Computed values

Compound & Space group & System & Method & Result \\
\hline
monoclinic ScInAl₂N₄ & P2/m & at a pressure of 4 GPa & DFT (r2SCAN) & lowest zone-center optical phonon frequency (negative if imaginary) 162.9 1/cm; κl,avg (300 K) 17.36 W/mK; κl,avg (300 K, no isotope scattering) 17.38 W/mK \\
cubic manganese aluminum & Pm3̄m & +1.6% (110) biaxial strain, out-of-plane dimension fixed & DFT (LDA) & lowest zone-center optical phonon frequency (negative if imaginary) 323.5 1/cm \\
rhombohedral Zr₃S₅Se & R3 & - & DFT (LDA) & lowest zone-center optical phonon frequency (negative if imaginary) 70.18 1/cm \\
rhombohedral Sr₂RuGa & R3m & - & rev-vdW-DF2 & lowest zone-center optical phonon frequency (negative if imaginary) 74.27 1/cm \\